Calculated properties

GaCsS2-mC16 (C2/c, No. 15) by r2SCAN+rVV10 → magnetization M 0.0 μB per atom
BeBaK2I6 (Cmc21, No. 36) by DFT (r2SCAN) → bulk modulus 11 GPa